First-principles data

With r2SCAN meta-GGA, we obtain for TiCuZn₂ (No. 216) a reflectance (λ = 450 nm) of 37 %, a reflectance (λ = 550 nm) of 43 %, a reflectance (λ = 633 nm) of 44 % and a reflectance (λ = 650 nm) of 45 %.